With r²SCAN, we obtain for InAlO3 (P63/mmc) (at 300 K) a κ_L ∥ a (within one 100 nm grain) of 16 W m⁻¹ K⁻¹, a lattice thermal conductivity along the b axis within a single 100 nm grain of 16 W m⁻¹ K⁻¹ and a c-axis lattice thermal conductivity of a single 100 nm grain of 12 W m⁻¹ K⁻¹.